First-principles data

According to DFT-HSE06, YNbPd2Sn2 (space group Pmn21) has a calculated band gap of 0.6 eV.
According to DFT-HSE06, C₈H₈AgN₃O₃ (space group P1̄) has a calculated band gap of 3.8 eV.
At the DFT-r2SCAN level, La₂NiCuC (space group P4/mmm) shows a calculated band gap of 0.0 eV.
According to r2SCAN+rVV10, AuNpI6 (space group C2/m) has a calculated band gap of 0.0 eV.
According to DFT-HSE06, C₁₆H₁₈Br₂N₂NiO₂S₄ (space group P1̄) has a calculated band gap of 2.9 eV.
At the DFT-r2SCAN level, Y₂TaRu₃ (space group Cmmm) shows a calculated band gap of 0.0 eV.
At the DFT-HSE06 level, Mn₂SnS₄ (space group Imma) shows a calculated band gap of 0.5 eV.
According to DFT-HSE06, CaLaPuN₃ (space group P2₁/m) has a calculated band gap of 1.3 eV.